Q: What does CCSD(T) on pairs of molecules (with Hartree-Fock, MP2 and D4 for the rest) give for C₃H₆ON₂ (I4₁/a)?
A: The lattice energy at the CCSD(T) level is 103.7 kJ mol⁻¹.

Task: estimate the r²SCAN result for Li₇Ti₅O₁₂ (C2/m).
Answer: magnetization M 0.00 μB/atom